First-principles data

r2SCAN run on the Ni adatom on Al-terminated CsCl-type NiAl(111), ideal cut, lowest-energy termination (remark: not checked against measurements; this ideal face wouldn't be stable in equilibrium) finished: effective formation energy with chemical potentials set by the stoichiometric bulk crystal at 300 °C = -0.14 eV
RPBE on rescaled r²SCAN geometries run on NbP (space group I41md), freestanding (112) thin film (t = 0.44 nm), Nb-terminated upper face, dissimilar lower face, 4 atomic layers (remark: not checked against measurements) finished: excess energy with respect to bulk at 0 K = 0.760 eV/atom, (E − E_bulk)/A at 0 K (A the nominal surface area) = 1.64 J m-2
r²SCAN+rVV10 run on rhodium cluster containing 6 atoms, supported on copper(111), no chemical reaction with the support (remark: this method missed its lab check) finished: energy of the heaped or upright form less the flat-lying form = 0.90 eV
ωB97M-V//ωB97X-D3(BJ) run on the gas-phase dissociative ionization e⁻ + ZrH → Zr⁺ + H + 2 e⁻ (remark: not checked against measurements; a ground state's spin is unsure; an atom's spin-orbit lowering may be too small) finished: thermodynamic threshold energy at 0 K = 9.06 eV